| Crystal | Theory | Remark | Calculated Tauc gap [eV] |
|---|---|---|---|
| amorphous Si50S30Se20 | r2SCAN with HSE06's shift | a learned potential made the glass; this method failed a lab check: Tauc gap, between like materials | 2.07 |